rev-vdW-DF2 predicts that the band of the bend of OH bonded to Si (the highest in wavenumber of 3 such; one mode per cell) at the reacting site after the step O-H* + SiPh(OMe)3 → O-SiPh(OMe)2* + MeOH on (101) surface of α-cristobalite SiO<sub>2</sub> with 4.9 Q³ silanols/nm² (1.6 nm² supercell) (remark: not checked against measurements; the product may have lower forms) has an infrared intensity (per cell, field normal to the surface) of 8.8 km/mol.